DFT results

1. langasite-type Sr3Fe3Si2NbO14, gallium substituting for silicon, substituted fraction x = 1/6: DFT (PBEsol) (remark: not the ground state) total spin moment ms of the cell 44 Bohr magnetons, highest spin moment of any atom 3.676 Bohr magnetons